First-principles data

At the r2SCAN meta-GGA level, an O atom (neighbours Ga at 1.85 Å (which has 3 O), Zn at 1.93 Å (4 O), In at 2.09 Å (6 O); 3.51 Å from the defect) at an O vacancy (charge +1; the missing O was bonded to 1 In, 1 Ga and 1 Zn; nearest metals Zn at 1.9 Å, Ga at 2.0 Å, In at 2.6 Å, Ga at 2.6 Å and In at 2.9 Å) in amorphous InGaZnO4 (remark: not checked against measurements; a learned potential made the glass; it may ionize in a larger cell; this form is never the stable one in HSE06) shows a ¹⁷O a_iso of -24.4 MHz, a ¹⁷O hyperfine principal value (smallest in magnitude) of -13.0 MHz, a principal value of A(¹⁷O) with the second-largest magnitude of -13.4 MHz and a principal ¹⁷O hyperfine coupling constant of largest magnitude of -46.7 MHz. According to r2SCAN molecular dynamics, one impact of a neutral 5 eV Cl atom on rearranged form of amorphous SiO2 with F (incident along the normal, aimed at a point 0.1 Å from the highest Si atom, on a line that passes 0.89 Å from F 0.8 Å above the top and 0.10 Å from Si 0.4 Å below the top, slab at 0 K, at the moment of the greatest force on the projectile) (remark: one trajectory, not a mean; a learned potential made the glass) has a force experienced by the projectile of 6.9 eV/Å, a separation between the projectile and its nearest F neighbour of 1.85 Å, a projectile depth below the topmost host atom (negative if above) of -2.28 Å and an E_kin of the projectile of 2.71 eV. At the r2SCAN meta-GGA level, the B_Si–Sn_Si pair in Si-I (charge -1, C3v symmetry, local vibrational mode: the 2nd highest of 2) shows a harmonic vibrational frequency shift on substituting ¹⁰B for the defect's ¹¹B of 23.2 cm^-1. At the harmonic transition-state theory on RPBE//rev-vdW-DF2 level, the reaction RuHF4* + H* → RuF4* + H2* on Ru(0001) (remark: a much lower path may exist; DFT didn't follow the whole path) shows a base-10 logarithm of the per-site forward rate constant in s⁻¹ at 200 °C and unit coverages of -0.4, a base-10 logarithm of the per-site forward rate constant in s⁻¹ at 300 °C and unit coverages of 2.0, a base-10 logarithm of the per-site forward rate constant in s⁻¹ at 400 °C and unit coverages of 3.7 and a log₁₀(k_−1/s⁻¹), reverse step, per site with θ = 1 for each reacting adsorbate, T = 300 °C of 4.8.